DFT results

HfV3Al2C2 (P3m1), neutral V vacancy (site 3 of 3), 32-atom cell by SCAN+rVV10 -> average DOS within approximately ±0.4 eV of the Fermi level 0.490 states/eV per atom
ordered In0.5Ga1.5NAs (Cm), (0 1 0) facet, 5.4 Å film by HSE06 hybrid DFT -> calculated E_gap 1.00 eV
chalcopyrite CuBSe2, In atom occupying a Cu lattice site (In_Cu), 1 in 10 by GAM (remark: doubtful: it includes the strain energy of another functional's geometry) -> energy of substitution 2.20 eV
Ti2W3, (0001) slab, about 9 Å thick ({111} on the underlying cubic axes) by DFT (PBEsol) -> cell parameter a 4.450 angstrom, mean nearest-neighbour (NN) spacing 2.610 angstrom, vertical distance between the top and bottom atoms 7.877 angstrom
La4CuZn (P4/mmm), (1 1 0) facet, 10.5 Å film by r2SCAN meta-GGA -> mean nearest-neighbour (NN) spacing 3.074 angstrom, slab thickness between the outermost nuclei 8.008 angstrom, separation of the closest pair of atoms 2.964 angstrom
V7Ru (I4/mmm), (1 0 0) facet, 10.5 Å film by HSE12 -> calculated E_gap 0.00 eV
Sr2GeO4 (Ama2), Ba atom occupying a Sr lattice site (Ba_Sr) (15-fold site), 1 in 8 by evGW0@PBEsol -> calculated largest eigenvalue gap in the neighborhood of the Fermi level 5.457 eV, calculated energy separation between the highest filled and lowest empty states 5.457 eV
FeSeS (P213), (0 0 1) facet, 13.8 Å film by DFT-LDA -> ionisation energy 5.10 eV
full-Heusler ZrNi2In, (1 1 0) facet, 6.6 Å film by r2SCAN meta-GGA -> work function φ 3.95 eV
La8P3NTe4 (R-3m), neutral interstitial Te (Te_i), 32-atom cell, from the pure elements by r2SCAN meta-GGA -> defect formation enthalpy ΔHf -1.47 eV
Mg2IrCu3 (R-3m) by BLYP -> average DOS within approximately ±0.4 eV of the Fermi level 0.405 states/eV per atom
ScZr2Ni2 (P4/mbm), (1 0 0) facet, 7.3 Å film by DFT (PBEsol) -> work function φ 3.84 eV
TiTa2Nb5 (I4/mmm), Zr substituting for Ti, 1 in 4 by DFT (PBEsol) -> average DOS within approximately ±0.4 eV of the Fermi level 1.480 states/eV per atom
BaRh2In9 (P6/mmm), Ge substituting for In (10-fold site), 1 in 18 by PET-OMat-S (machine-learned potential) -> energy of substitution 0.35 eV
ordered YAs0.75Sb0.25 (Cmmm) by mBEEF -> average DOS within approximately ±0.4 eV of the Fermi level 0.093 states/eV per atom
SrAgSi (P63/mmc), Ba atom occupying a Sr lattice site (Ba_Sr), 1 in 8 by DFT (PBEsol) -> energy of substitution 0.14 eV